- nitrogen dangling bond with two Si neighbours and one Ga neighbour plus an added F atom, near the interface of Si3N4 grown on the polar faces of GaN, Ga-face (0001) GaN/a-Si3N4 interface 1, 1.1 Å into the Si3N4: hybrid DFT (HSE06) (remark: one site in one model) net spin moment (charge state +1) 1 μB, length of the F atom's shortest bond, to N (charge state +1) 1.453 Å, intrinsic atomic orbital (IAO) charge of the F atom (charge state +1) -0.23 e, largest Hirshfeld spin of one atom, on N (charge state +1) 0.62 μB
- In_Al near the a-Al2O3/a-InGa3Zn2O8 interface, at a depth of 0.1 Å in amorphous InGa3Zn2O8 from interface 1, 5-fold coordinated by O: hybrid DFT (HSE06) (remark: one site in one model) net spin moment (charge state 0) 0.00 μB, length of the In atom's shortest bond, to O (charge state 0) 2.004 Å, intrinsic atomic orbital (IAO) charge of the In atom (charge state 0) 1.26 e
- regular Al atom (as a self-trapping site) near the interface of amorphous Al2O3 on amorphous InGaZn4O7, at a depth of 2.2 Å in amorphous Al2O3 from interface 2, 4-fold coordinated by O: hybrid DFT (HSE06) (remark: one site in one model) net spin moment (charge state 0) 0.00 μB
- H-decorated V_O near the interface between the (100) face of orthorhombic Hf0.5Zr0.5O2 and amorphous SiO2, within non-crystalline SiO2, 1.9 Å from interface no. 1: hybrid DFT (HSE06) (remark: one site in one model) net spin moment (charge state 0) 1 μB, length of the H atom's shortest bond, to Si (charge state 0) 1.478 Å, intrinsic atomic orbital (IAO) charge of the H atom (charge state 0) -0.09 e, largest Hirshfeld spin of one atom, on Si (charge state 0) 0.45 μB
- interstitial hydrogen near the interface between amorphous HfO2 and the underlying amorphous SiO2, d = 4.0 Å from interface 1 into a-HfO2, bonding: 1 O (q = +2), 3 Hf (q = -1): hybrid DFT (HSE06) (remark: one site in one model; the H stays a proton, with its electrons on the stack's own atoms) net spin moment (charge state 0) 1 μB, length of the H atom's shortest bond, to O (charge state 0) 1.009 Å, intrinsic atomic orbital (IAO) charge of the H atom (charge state 0) 0.29 e, largest Hirshfeld spin of one atom, on Hf (charge state 0) 0.28 μB
- O vacancy with added NH near the interface of Al2SiO5 on GaN(0001), Ga-face (0001) GaN/a-Al2SiO5 interface 1, 0.8 Å into the Al2SiO5: hybrid DFT (HSE06) (remark: one site in one model) net spin moment (charge state +1) 1 μB, largest Hirshfeld spin of one atom, on N (charge state +1) 0.78 μB
- O-deficient site (V_O) with added S close to the a-La2O3/a-SiO2 interface, within non-crystalline La2O3, 1.8 Å from interface no. 1: hybrid DFT (HSE06) (remark: one site in one model; the passivant doesn't stay bonded at the defect; its depth differs with its charge) net spin moment (charge state +6) 0.00 μB, length of the S atom's shortest bond, to O (charge state +6) 1.501 Å, intrinsic atomic orbital (IAO) charge of the S atom (charge state +6) 1.72 e
- In on As's site near the interface of HfO2 on In-terminated InAs(001), 5.0 Å into the InAs from interface 2, the lower cation-terminated (001) face of InAs against HfO2, at a site bonded to 4 In: hybrid DFT (HSE06) (remark: one site in one model) net spin moment (charge state -2) 0.00 μB, length of the In atom's shortest bond, to In (charge state -2) 2.668 Å, intrinsic atomic orbital (IAO) charge of the In atom (charge state -2) -0.39 e
- N_O near the a-SiO2/a-InGaZnO4 interface, at a depth of 5.5 Å in amorphous SiO2 from interface 1, 2-fold coordinated by Si: hybrid DFT (HSE06) (remark: one site in one model) net spin moment (charge state -1) 0.00 μB, length of the N atom's shortest bond, to Si (charge state -1) 1.605 Å, intrinsic atomic orbital (IAO) charge of the N atom (charge state -1) -1.23 e
- Zn_Hf near the a-HfO2/a-In3GaZn2O8 interface, at a depth of 2.0 Å in amorphous HfO2 from interface 1, 8-fold coordinated by O: hybrid DFT (HSE06) (remark: one site in one model) net spin moment (charge state +2) 0.00 μB, length of the Zn atom's shortest bond, to O (charge state +2) 1.882 Å, intrinsic atomic orbital (IAO) charge of the Zn atom (charge state +2) 1.51 e
- O-vacancy defect near the interface of an amorphous Y2O3 film on amorphous SiO2, at a depth of 5.6 Å in amorphous SiO2 from interface 1, 2-fold coordinated by Si: hybrid DFT (HSE06) (remark: one site in one model) net spin moment (charge state 0) 0.00 μB, shortest distance across the vacancy, Si-Si (charge state 0) 2.36 Å
- carbon substituted for silicon near the interface of SiO2 with the (11-20) face of 4H-SiC, 4H-SiC side of interface 1, depth 3.8 Å, site with 4 C neighbors: hybrid DFT (HSE06) (remark: one site in one model) net spin moment (charge state 0) 0.00 μB, length of the C atom's shortest bond, to C (charge state 0) 1.662 Å, intrinsic atomic orbital (IAO) charge of the C atom (charge state 0) -0.76 e
- Si dangling bond (backed by two Si and one O) with added OH near the interface of HfO2/SiO2 on Si(001), depth 0.5 Å in the Si, lower (001) face against SiO2, interface 4: hybrid DFT (HSE06) (remark: one site in one model) net spin moment (charge state 0) 0.00 μB
- interstitial hydrogen near the interface between amorphous ZrO2 and the underlying amorphous Al2O3, d = 0.3 Å from interface 2 into a-Al2O3, bonding: 1 O (q = +1), 2 Zr (q = -1): hybrid DFT (HSE06) (remark: one site in one model) net spin moment (charge state -1) 0.00 μB, length of the H atom's shortest bond, to Zr (charge state -1) 1.935 Å, intrinsic atomic orbital (IAO) charge of the H atom (charge state -1) -0.25 e
- interstitial oxygen near the interface between amorphous Al2O3 and the underlying amorphous In3GaZn2O8, interface 2, 6.2 Å into a-In3GaZn2O8, bonds to 1 In + 2 O (q = +2) and to 2 In + 1 Zn (q = -2): hybrid DFT (HSE06) (remark: one site in one model) net spin moment (charge state +2) 0.00 μB, length of the O atom's shortest bond, to O (charge state +2) 1.415 Å, intrinsic atomic orbital (IAO) charge of the O atom (charge state +2) -0.02 e
- one H atom on free-standing graphene with a six-atom hole (one ring) whose 6 rim atoms each carry one H, in the landing configuration: rev-vdW-DF2 on r2SCAN+rVV10 geometries net spin moment 0.99 μB